{"formula": "reaction Ru(chd)(CO)3* → Ru(cyclo[CH2CHCHCHCHCH])(CO)3* + H* on Al-terminated RuAl(100) precovered with 4.3 C2H5 per nm²", "case": "1.61 nm² cell, chd: 1,3-cyclohexadiene", "xc": "RPBE//rev-vdW-DF2", "remark": "the barrier may be too high, as the path starts above the reactants' lowest state; no saddle was found on the path; the reactant is unbound in this method, so this means little", "energy of the proposed path's top above the adsorbed reactant [eV]": 3.82}
{"formula": "gaseous BaMe2", "case": "name: dimethylbarium", "xc": "binary-encounter-Bethe (BEB) theory on G0W0 levels//ωB97X-D3(BJ)", "remark": "not checked against measurements; too low, as an outer core shell is left out", "electron-impact ionization rate coefficient (Maxwellian electrons, kT = 2 eV) [m³/s]": 2.5e-15, "electron-impact ionization rate coefficient (Maxwellian electrons, kT = 3 eV) [m³/s]": 1.1e-14, "electron-impact ionization rate coefficient (Maxwellian electrons, kT = 5 eV) [m³/s]": 4.4e-14, "electron-impact ionization rate coefficient (Maxwellian electrons, kT = 10 eV) [m³/s]": 1.5e-13}
{"formula": "amorphous SiO2 with 4.1 OH per nm²", "case": "surface O atom (bonded to Si, and to Mo of the adsorbate; accepting an H bond from O; 1.0 Å below the adsorbate-free surface's top heavy atom) beside the adsorbed product of the step O-H* + (O)2MoCl3* → (O)3MoCl2* + HCl (earlier: MoCl5 binds at O-H and loses Cl as HCl, then the grafted group loses Cl as HCl to another O-H), coverage 0.69 per nm²", "xc": "HSE06 ΔSCF on r2SCAN+rVV10 geometries", "remark": "its lab check passed, but had no case like this; one small patch, and a learned potential made the glass; the surface is metastable, as it has a lower form; the product may have lower forms", "core-level O 1s binding energy (from the vacuum level of the adsorbate-free surface, calibrated to one measured line) [eV]": 536.78, "core-level O 1s binding-energy shift (relative to the substrate's own line) [eV]": -1.39}
{"formula": "the gas-phase dissociation YCl3(py) → YCl3 + pyridine", "case": "py: pyridine", "xc": "r2SCAN-D4//ωB97X-D3(BJ)", "remark": "not checked against measurements", "bond dissociation energy at 0 K [eV]": 1.62}
{"formula": "a-InGaZnO (In:Ga:Zn = 2:1:1)", "case": "O atom (bonded to 1 In, 1 Ga and 1 Zn; to 1 In, 2 Ga and 1 Zn without the defect; 2.37 Å from the defect) at an O vacancy (charge 0; the missing O was bonded to 1 In and 2 Ga; nearest metals Ga at 1.1 Å, Ga at 1.7 Å, In at 2.6 Å, In at 3.0 Å and Zn at 3.3 Å)", "xc": "HSE06 on r2SCAN geometries", "remark": "such values missed their lab check; a learned potential made the glass", "quadrupole coupling C_Q of ¹⁷O [MHz]": 3.05}
{"formula": "Zn at the [1-10] Σ19 (331) symmetric tilt GB in fcc Cu", "case": "substituting for Cu, 3.59 solute atoms per nm²", "xc": "PBEsol + Landauer transport", "remark": "the same calculation in r2SCAN missed its lab check on pure metals' clean boundaries; may not be converged", "specific resistance added to the clean boundary's [fΩ m²]": 0.018, "specific resistance [fΩ m²]": 0.270, "mean electron reflection probability [%]": 23.8, "Landauer conductance per area [×10¹⁵ S/m²]": 0.8821}
{"formula": "regular O atom near the interface of SiO2 on Si0.5Ge0.5(001) strained to Si", "case": "0.5 Å into the amorphous SiO2 from interface 2, total charge +1, reaction: H in a bond of the channel → H on the interface's O", "xc": "HISS", "remark": "one path at one site in one model; more than one step, with one saddle converged; not checked against measurements", "forward barrier [eV]": 1.65, "reverse barrier [eV]": 1.37}
{"formula": "wurtzite ZnO", "sg": "P63mc", "case": "In on Zn's site next to N on O's site, charge 0, C3v symmetry", "xc": "RPBE at r2SCAN's lattice", "mean distance from N to 3 Zn neighbours (for the defect's N) [Å]": 1.926}
{"formula": "a-InGaZnO (In:Ga:Zn = 1:3:6)", "case": "12 O atoms (those within 4 Å of the defect) at an O vacancy (charge 0; the missing O was bonded to 1 Ga and 3 Zn; nearest metals Ga at 1.4 Å, Zn at 1.7 Å, Zn at 1.8 Å, Zn at 2.5 Å and Zn at 3.5 Å)", "xc": "r2SCAN meta-GGA", "remark": "not checked against measurements; a learned potential made the glass", "mean initial-state O 1s binding-energy shift (relative to the same atoms without the defect) [eV]": -0.04}
{"formula": "baddeleyite-type HfO2", "case": "(In_Hf + Lu_Hf) complex, net spin 1 μB at charge -1 and 0 μB at charge -2, in a metastable form at charge -1", "xc": "DD-r2SCAN", "remark": "one charge is never the lowest (negative U); the pair isn't bound at some charges", "mass-weighted displacement ΔQ between the charge states (-1/-2) [amu^½ Å]": 3.60, "largest displacement of an atom between the charge states (-1/-2) [Å]": 0.17}
{"formula": "4H-CSi", "case": "La_Si, 4H polytype, quasi-cubic (k) Si site, neutral, 1 unpaired electron, 1e20 defects/cm³, averaged over directions", "xc": "PBEsol (partly with r2SCAN force constants) + T-matrix and Boltzmann transport", "remark": "the same calculation in r2SCAN missed its lab check; leaves out scattering by the defect's spin or reorientation; from a small supercell, whose images affect the defect strongly; the force constants are rough; sensitive to a small gap between the defect's levels", "lattice thermal conductivity at 200 K [W/(m K)]": 141, "lattice thermal conductivity at 400 K [W/(m K)]": 95.0, "lattice thermal conductivity at 600 K [W/(m K)]": 72.8}
{"formula": "Ir", "sg": "Fm-3m, #225", "case": "solute element Mo at the (111)-oriented free surface, unreconstructed, with the B step (close-packed, with a triangular microfacet), on the vicinal (332) surface with terraces 12.5 Å wide, one Mo per 8.1 Å of step, with Mo in place of a top-layer Ir atom in the terrace's middle", "xc": "DFT (PBEsol)", "height above the unrelaxed terrace [Å]": -0.07, "shortest Mo-Ir distance [Å]": 2.63}
{"formula": "orthorhombic Pca2₁ Hf0.5Zr0.5O2", "case": "clamped to the polar phase's (011) plane at +2% biaxial strain, in its own lowest orientation, one quasi-random Hf16Zr16O64 cell", "xc": "r2SCAN+rVV10", "mean Bader charge of Hf [e]": 2.73, "mean Bader charge of Zr [e]": 2.69, "mean Bader charge of O [e]": -1.36}
{"formula": "a single Cu adatom on Ti(0001) under 3% of biaxial compression", "xc": "r2SCAN+rVV10", "remark": "not checked against measurements; the clean slab's structure differs between functionals", "hopping diffusion barrier in the easiest direction [eV]": 0.002}
{"formula": "BaTiO3–BaSnO3 perovskite superlattice with (111) orientation", "case": "2 and 2 cation planes in turn, stress-free, space group R-3m, pseudocubic axes a ≤ b ≤ c, single domain at 0 K and fixed strain", "xc": "r2SCAN+rVV10 with PBEsol's Born charges and ε∞", "remark": "this method missed its lab check; its symmetry isn't settled", "mean static permittivity": 2870, "static permittivity normal to the layers": 39.1, "static permittivity along a": 2870, "static permittivity along b": 2870, "static permittivity along c": 2870}
{"formula": "protolytic elimination of HCl from WH2Cl4 + H2 to form WH3Cl3 in the gas phase", "xc": "PBE0-D3(BJ) on a saddle from the learned potential OrbMol-v2", "remark": "not checked against measurements; DFT didn't confirm this saddle", "transition-state electronic energy relative to the separated reactants (singlet path) [kJ/mol]": 56.1}
{"formula": "W(110) slab with an adatom", "case": "added W atom (originally bonded to 4 W) carrying 5 CO, 1.77 nm² cell", "xc": "r2SCAN+rVV10", "remark": "a state may be metastable", "Bader charge of the W atom [e]": 1.35, "total Bader charge of the ligands [e]": -4.78, "outward displacement of the W atom [Å]": 0.28, "length of the W atom's shortest bond to the surface [Å]": 2.65, "number of the W atom's remaining bonds to the surface": 4}
{"formula": "wurtzite GaN with Mg on 16.7% of the cation sites and Hf on 16.7% of the cation sites", "case": "(0001) film at 0% biaxial strain, one quasi-random Ga32Mg8Hf8N48 cell", "xc": "r2SCAN+rVV10", "remark": "not checked against measurements", "electromechanical coupling kt² [%]": 9.1}
{"formula": "C", "sg": "Fd-3m, #227", "case": "Hg_C, charge -1, spin 1/2, about C3v symmetry, nucleus: C with 4 C at 1.49 to 1.57 Å, 1.49 Å from the atom with the most spin, mean of 3 alike", "xc": "PBEsol on HSE06 geometries", "remark": "a mean over unlike nuclei or directions", "isotropic ¹³C hyperfine coupling a [MHz]": -12.9, "axial ¹³C hyperfine coupling b (A∥ = a + 2b) [MHz]": -0.97, "net spin on the atom (in its Voronoi cell) [electrons]": 0.004}
{"formula": "ZnSe:Al (F-43m, [Al] = 1.4×10²¹ cm⁻³, 6.25% of the Zn sublattice)", "case": "periodic array of neutral dopants, at the undoped r2SCAN lattice, no spin-orbit coupling", "xc": "HSE06 on r2SCAN geometries", "remark": "this method missed its lab check; the sampled k-points may miss some valleys", "Fermi level above the valence band edge [eV]": 3.727, "rise of the absorption edge [eV]": 1.499, "optical effective mass of the electrons [m_e]": 0.393, "unscreened plasma energy [eV]": 2.20}
{"formula": "hydroxylated α-Al2O3(0001), with 15.3 bridging OH per nm²", "case": "band of the antisymmetric deformation of CH3 bonded to Si (mixed with the antisymmetric deformation of CH3 bonded to N; 4 modes per cell) at the reacting site before the step O-H* + O-SiMe2(NMe2)* → (O)2SiMe2* + HNMe2 (earlier: SiMe2(NMe2)2 binds at O-H and loses NMe2 as HNMe2), 1.4 nm² cell", "xc": "r2SCAN+rVV10", "remark": "such values missed their lab check in r2SCAN+rVV10", "harmonic wavenumber (intensity-weighted mean) [cm-1]": 1470, "harmonic wavenumber with D in place of H [cm-1]": 1060}
{"formula": "Ga-Zn-O in the amorphous phase (Ga:Zn at. ratio 1:5)", "case": "O atom (bonded to 4 Zn at 1.90 to 2.32 Å), defect-free, quenched sample 3", "xc": "r2SCAN meta-GGA", "remark": "such values missed their lab check; a learned potential made the glass", "quadrupole coupling C_Q of ¹⁷O [MHz]": 2.83, "field-gradient asymmetry η": 0.35}
{"formula": "RuCl2(CO)3 on Cl/Ru(0001) at an Cl precoverage of 3.9 atoms/nm²", "case": "1.02 nm² cell", "xc": "rev-vdW-DF2", "remark": "the layer rearranges into a higher form than its reference, and a lower one may exist", "shortest bond from adsorbate Ru to surface Ru [Å]": 2.76, "shortest bond from adsorbate C to surface Ru [Å]": 1.99, "shortest bond from adsorbate Cl to surface Ru [Å]": 2.40, "longest Ru-C bond length within the adsorbate [Å]": 2.17, "longest C-O bond length within the adsorbate [Å]": 1.18, "longest Ru-Cl bond length within the adsorbate [Å]": 2.56}
{"formula": "a-InGaZnO (In:Ga:Zn = 2:1:2)", "case": "In atom (bonded to 5 O; 3.00 Å from the defect) at an O vacancy holding two H (charge 0; as two H on metals; the missing O was bonded to 2 In and 1 Zn; nearest metals Zn at 2.0 Å, In at 2.1 Å, Zn at 2.9 Å, In at 3.1 Å and Zn at 3.4 Å)", "xc": "r2SCAN meta-GGA", "remark": "such values missed their lab check, which had only other elements; a learned potential made the glass; includes a lasting rearrangement of the glass", "quadrupole coupling C_Q of ¹¹⁵In [MHz]": 383, "field-gradient asymmetry η": 0.43}
{"formula": "beta-Ga2O3", "sg": "C2/m, #12", "case": "W_Ga, charge +1, spin 1, on the Ga site with 6 O at a mean 2.00 Å, about C1 symmetry, nucleus: Ga with 6 O at 1.91 to 2.13 Å, 3.13 Å from the atom with the most spin", "xc": "r2SCAN on HSE06 geometries", "quadrupole coupling eQVzz/h of ⁶⁹Ga [MHz]": 9.15, "net spin on the atom (in its Voronoi cell) [electrons]": 0.015}
{"formula": "ordered In0.25Al0.75As", "sg": "P-43m, #215", "case": "Li_In, an ordered alloy", "xc": "DD-RSH-CAM", "distance from the Li atom to its nearest neighbour, As (charge 0) [Å]": 2.44, "displacement of the Li atom from the lattice site (charge 0) [Å]": 0.05, "distance from the Li atom to its nearest neighbour, As (charge -1) [Å]": 2.43, "displacement of the Li atom from the lattice site (charge -1) [Å]": 0.04}
{"formula": "the aqueous cleavage of the Si-N bond of Si(NHSiH3)2(NH2)-NHSiH3 (a cluster model of silicon nitride) by HO2⁻ (keeping its O-O bond)", "case": "3 further explicit waters, etchant at 1 mol/L, associative path", "xc": "ωB97M-V/SMD//B3LYP-D4", "remark": "this method missed its lab check; ωB97M-V's Si-N barriers are far below those from measured etch rates", "gas-phase electronic part of the Gibbs energy barrier at 25 °C [kJ/mol]": -84.8, "continuum solvation part of the Gibbs energy barrier at 25 °C [kJ/mol]": 67.3, "zero-point part of the Gibbs energy barrier at 25 °C [kJ/mol]": 9.4, "thermal enthalpy part of the Gibbs energy barrier at 25 °C [kJ/mol]": -5.4, "entropic (-TΔS) part of the Gibbs energy barrier at 25 °C [kJ/mol]": 66.9}
{"formula": "amorphous Al2O3 on amorphous InGaZn4O7", "case": "Zn atom (bonded to 4 O at 1.89 to 2.21 Å; 2.1 Å from the defect's centre; 0.3 Å into the amorphous InGaZn4O7 from the interface) at an O vacancy (charge +2; 0.1 Å into the amorphous Al2O3 from the interface) in a stack", "xc": "PBEsol ΔSCF on HSE06 geometries", "remark": "atoms' shifts narrowly missed their lab check; one small model of the interface; includes a wider rearrangement of the stack", "core-level Zn 2p binding-energy shift (relative to the mean line inside the amorphous InGaZn4O7 without the defect) [eV]": 1.39, "initial-state part of the Zn 2p shift (relative to the mean line inside the amorphous InGaZn4O7 without the defect) [eV]": 1.39, "final-state (screening) part of the Zn 2p shift (relative to the mean line inside the amorphous InGaZn4O7 without the defect) [eV]": 0.00}
{"formula": "Al3Hf", "sg": "I4/mmm, #139", "case": "freestanding 1.16-nm-thick (101)-oriented thin film, D022 structure, 13 atomic layers, both faces Al-terminated and cut 0.90 Å above the next Al layer, 300 K, current along [010]", "xc": "PBEsol + non-self-consistent spin-orbit coupling on rescaled r2SCAN geometries", "remark": "not checked against measurements; partly reconstructed from the ideal cut", "ballistic conductance per width [G₀/nm]": 5.42, "ballistic conductance per cross-sectional area [×10¹⁵ S/m²]": 0.361, "ratio to the bulk's ballistic conductance per area": 0.703, "ratio to the bulk's conductivity (at the same constant relaxation time)": 0.587}
{"formula": "zinc-blende AsGa", "sg": "F-43m, #216", "case": "(Zn_Ga + V_As) complex, net spin 1 μB at charge +1 and 0 μB at charge 0, in a metastable form at charge 0", "xc": "HISS", "remark": "one charge is never the lowest (negative U)", "mass-weighted displacement ΔQ between the charge states (+1/0) [amu^½ Å]": 9.44, "largest displacement of an atom between the charge states (+1/0) [Å]": 0.86}
{"formula": "Si2N2O", "sg": "Cmc21", "case": "Ti on Si's site, net spin 2 μB at charge -2 and 1 μB at charge -3, in a metastable form at charge -2", "xc": "DD-r2SCAN", "remark": "one charge is never the lowest (negative U)", "transition level above valence band (-2/-3) [eV]": 4.86, "transition level below conduction band (-2/-3) [eV]": 3.18}
{"formula": "MoS2", "case": "recoil event initiated on the sulfur sublattice, 2H polytype, bonded to 3 Mo, 150-atom cell at 0 K, at r2SCAN+rVV10's lattice, kicked about 3° off the line of one of its bonds, towards that neighbour, 3° from pointing at a bonded neighbour, 47° from the c axis, on a line that passes 0.1 Å from the Mo atom 2.4 Å ahead", "xc": "r2SCAN molecular dynamics", "farthest excursion of the struck atom (after a recoil of 6.91 eV) [Å]": 0.75, "farthest excursion of the struck atom (after a recoil of 11.9 eV) [Å]": 1.42, "farthest excursion of the struck atom (after a recoil of 17.2 eV) [Å]": 2.11, "farthest excursion of the struck atom (after a recoil of 20.6 eV) [Å]": 2.56, "farthest excursion of the struck atom (after a recoil of 22.6 eV) [Å]": 2.77, "farthest excursion of the struck atom (after a recoil of 24.8 eV) [Å]": 6.13}